Simulation summary

compound & symmetry & case & method & result \\
\hline
Sr$_{3}$Au$_{2}$Sn$_{2}$ & C2/m & (001) slab, 15.1 Å thick layer & r2SCAN & density of states within about 0.2 eV of the Fermi level 0.770 states/eV per atom \\
Cr$_{12}$Pd$_{3}$Rh & Fm$\bar{3}$ & - & MS1 & volume 12.1 Å³/atom \\
NaMg$_{2}$AlS$_{4}$ & I$\bar{4}$2m & (100) slab, 15.0 Å thick layer & BLYP & electron affinity 3.58 eV \\
TiTa$_{5}$ & P2$_{1}$/m & (100) slab, 10.7 Å thick layer & N12 & work function 3.64 eV \\
PH4Br & P4/nmm & neutral Br vacancy, 48-atom cell, from the pure elements & r²SCAN+D3(BJ) & formation energy 4.21 eV \\
TaPtGe & Pnma & - & LAK & density of states within about 0.4 eV of the Fermi level 0.464 states/eV per atom \\
YAgSn & - & (10$\bar{1}$0) thin film, ~8 Å thick, outermost Ag replaced by Au & PBEsol & work function 4.70 eV \\
HfZrNb2N4 & C2/m & F substituting for N (next to 2 Hf, 3 Nb and 1 Zr), 12.5% F & r²SCAN+D3(BJ)+SOC & density of states within about 0.4 eV of the Fermi level 0.307 states/eV per atom \\